formula & case & functional & remark & quadrupole coupling C_Q of ¹⁷O [MHz] & field-gradient asymmetry η \\
\hline
InGaZnO$_4$ in the amorphous state & O atom (bonded to 1 In, 1 Ga and 2 Zn at 1.83 to 2.14 Å), defect-free, melt-quenched sample 5 & r2SCAN & such values missed their lab check; a learned potential made the glass & -2.99 & 0.28 \\